Computed values

TlCs3Br4 (space group #13) | r²SCAN+rVV10 | average Bader charge of Cs: 0.83 e | average Bader charge of Tl: 0.68 e | average Bader charge of Br: -0.79 e